Simulation summary

formula & space group & case & functional & calculated E_gap [eV] & experiment \\
\hline
Xe & Fm-3m & pressurized to 4 GPa & LDA & 6.01 & Xe (solid, Fm-3m) at ambient pressure: band gap = 9.33 eV \\
Sb1 Si1 & R3m & - & r2SCAN+D3(BJ)+SOC & 0.25 & - \\